a 6-layer stack of MoS2 in AbA BcB CaC BcB CaC AbA stacking, sites lettered from the bottom, anions in capitals
functional: optB86b-vdW
remark: not checked against measurements; this method probably binds layers somewhat too strongly
interlayer adhesion energy per interface: 25.23 meV Å⁻²

Ga2SSe (GaSe structure) bilayer, layers ordered S-Ga-Ga-Se then Se-Ga-Ga-S going up, under AbbA BccB → AbbA CaaC sliding, bottom-up stacking notation, uppercase anions
functional: LDA
remark: not checked against measurements; the LDA lacks long-range dispersion
interlayer BE: 8.80 meV Å⁻²

5-layer MoSe2 slab with the stacking sequence AbA-CaC-AbA-CaC-AbA, bottom-up stacking notation, uppercase anions
functional: rev-vdW-DF2
remark: not checked against measurements; sensitive to the choice of valence shells
interlayer adhesion energy per interface: 22.59 meV Å⁻²

a bilayer of HfSSe (Se-Hf-S from the bottom) on HfS2 sliding from AbC AbC to AbC BcA stacking, sites lettered from the bottom, anions in capitals, strained to a common lattice
functional: rev-vdW-DF2
remark: not checked against measurements; sensitive to the choice of valence shells
interlayer binding energy for AbC AbC stacking: 19.50 meV Å⁻²
sliding barrier starting from the AbC AbC stacking configuration: 30.31 meV per unit cell
sliding barrier normalized by interface area, out of AbC AbC stacking: 2.634 meV Å⁻²
interlayer sliding barrier out of the AbC BcA stacking: 3.20 meV per unit cell
peak sliding shear stress from the AbC AbC stacking configuration: 497 MPa

bilayer of SnSSe (Se-Sn-S from the bottom) on GaSe sliding from AbbA BaC to AbbA CbA stacking, anion positions in capital letters, lowest plane first, strained to remove the lattice mismatch
functional: r2SCAN+rVV10
remark: not checked against measurements
interlayer binding energy (in AbbA BaC stacking): 15.37 meV/Å²
sliding barrier out of AbbA BaC stacking: 14.63 meV per unit cell
sliding barrier per area (out of AbbA BaC stacking): 1.205 meV/Å²
energy barrier for interlayer sliding away from AbbA CbA stacking: 14.11 meV per unit cell

3-layer stack of α-In2Se3-type Ga2Se3 (fourfold side down) in AbBcA BaAcB AbBcA stacking, bottom-up stacking notation, uppercase anions
functional: LDA
remark: not checked against measurements; rough, as the gap is nearly or fully closed; the LDA lacks long-range dispersion
interlayer adhesion energy per interface: 10.90 meV Å⁻²

few-layer WSe2 (5 layers, stacking order AbA-BcB-AbA-BaB-AcA), bottom-up stacking notation, uppercase anions
functional: rev-vdW-DF2
remark: not checked against measurements; sensitive to the choice of valence shells
interlayer adhesion energy per interface: 22.63 meV Å⁻²

GaSe, 4 layers, AbbA CaaC BccB CbbC stacking order, bottom-up stacking notation, uppercase anions
functional: LDA
remark: not checked against measurements; the LDA lacks long-range dispersion
interlayer adhesion energy per interface: 8.85 meV Å⁻²

a 5-layer stack of BN in Ab Ca Ab Ba Ac stacking, sites lettered from the bottom, anions in capitals
functional: rev-vdW-DF2
remark: not checked against measurements; this method probably binds layers somewhat too strongly
interlayer adhesion energy per interface: 21.28 meV Å⁻²

a bilayer of GaSe-type GaInS2 (S-In-Ga-S from the bottom) on PtSe2 sliding from AbC AbbA to AbC BccB stacking, sites lettered from the bottom, anions in capitals, strained to a common lattice
functional: optB86b-vdW
remark: not checked against measurements; sensitive to the choice of valence shells
interlayer binding energy (in AbC AbbA stacking): 20.57 meV/Å²
sliding energy barrier per cell from AbC AbbA stacking: 19.70 meV per unit cell
area-normalized sliding barrier for sliding away from AbC AbbA stacking: 1.647 meV Å⁻²
sliding barrier height leaving AbC BccB stacking: 14.54 meV per unit cell
peak interlayer shear stress (out of AbC AbbA stacking): 396 MPa

antiparallel bilayer of boron phosphide on WS2 sliding from AbA Ba to AbA Cb stacking, anion positions in capital letters, lowest plane first, strained to remove the lattice mismatch
functional: rev-vdW-DF2
remark: not checked against measurements; this method probably binds layers somewhat too strongly
interlayer binding energy (in AbA Cb stacking): 22.44 meV/Å²
sliding barrier (out of AbA Cb stacking): 28.16 meV per unit cell
sliding barrier per area (out of AbA Cb stacking): 3.195 meV/Å²
sliding barrier (out of AbA Ba stacking): 0.30 meV per unit cell

PtSSe (Se-Pt-S from the bottom) on SnS2 bilayer as its top layer slides from the AbC AbC into the AbC BcA stacking, anion positions in capital letters, lowest plane first, strained to remove the lattice mismatch
functional: r2SCAN+rVV10
remark: not checked against measurements
interlayer binding energy (in AbC BcA stacking): 17.37 meV/Å²
interlayer sliding barrier out of the AbC BcA stacking: 21.77 meV per unit cell
sliding barrier per area (out of AbC BcA stacking): 1.908 meV/Å²
sliding barrier starting from the AbC AbC stacking configuration: 13.19 meV per unit cell
peak interlayer shear stress (out of AbC BcA stacking): 421 MPa